Computed values

r2SCAN meta-GGA gives Pb₃Se₄Sn(100) surface [I4/mmm, tetragonal] (d_slab = 15.2 Å) an ionization potential (IP) of 4.18 eV.
DFT (PBEsol) predicts that the (100) surface of Zn4STe3 [I-42m] (11.8 Å film) has an ionization potential (IP) of 4.86 eV.
HSEsol gives CaCl₂I₂Rb₂(100) surface [I4/mmm, tetragonal] (d_slab = 5.3 Å) an ionization potential (IP) of 6.53 eV.
rMS-RPBEl gives IPSrZr(11-20) surface [R3m, rhombohedral] (d_slab = 4.0 Å) an ionization potential (IP) of 2.42 eV.
DFT-LDA gives IrSbTe(001) surface [P2₁3, cubic] (d_slab = 12.8 Å) an ionization potential (IP) of 4.98 eV.
r2SCAN meta-GGA gives the (110) surface of Cs3BAs2 [C2/c] (20.2 Å film) an ionization potential (IP) of 2.57 eV.
HSE06 hybrid DFT predicts that a neutral sulfur antisite on the selenium site (next to 1 Pt and 2 Sn) in a sheet of PtS₂Se₂Sn (periodic cell with 36 atoms) (remark: doubtful) has an ionization potential (IP) of 6.12 eV.
mTASK gives the (110) surface of Rb5Cl4I [C2/m] (13.4 Å film) an ionization potential (IP) of 5.59 eV.
r²SCAN+D3(BJ) gives a sheet of CuRuBr6 [C2/m] (1 layer) an ionization potential (IP) of 6.46 eV.
HSE06 hybrid DFT predicts that Br₄I₂K₂Ti(001) surface [C2/m, monoclinic] (d_slab = 18.7 Å) has an ionization potential (IP) of 6.68 eV.
DFT (PBEsol) gives the (010) surface of Mg2Cd2S3Se [Cm] (8.2 Å film) an ionization potential (IP) of 6.17 eV.
r²SCAN+D3(BJ) predicts that a freestanding sheet of MoSSe [R3m, rhombohedral] (2-layer slab) (remark: doubtful) has an ionization potential (IP) of 4.76 eV.
PBEsol+D3(BJ) gives a sheet of Te2As2Se [R-3m] (1 layer) an ionization potential (IP) of 4.89 eV.
r2SCAN meta-GGA gives CrIn₂O₈Te(010) surface [Cmmm, orthorhombic] (d_slab = 3.4 Å) an ionization potential (IP) of 6.36 eV.
SCAN+rVV10 predicts that AcAt₃(0001) surface [P6₃/m, hexagonal] (d_slab = 7.4 Å) has an ionization potential (IP) of 5.84 eV.
HSEsol predicts that a sheet of InSbSeTe2 (remark: doubtful) has an ionization potential (IP) of 5.92 eV.